1. L21 MnRu2Si, +3% biaxial strain in the (001) plane, other dimensions held: RPBE density of states within about 0.2 eV of the Fermi level 0.609 states/eV per atom, mean Fermi velocity 2.875 10⁵ m/s, spin polarisation near the Fermi level 94.56 %, largest spin moment on one atom 2.914 μB
2. MoAl (Cmme): DFT-r2SCAN density of states within about 0.2 eV of the Fermi level 0.611 states/eV per atom, mean Fermi velocity 4.971 10⁵ m/s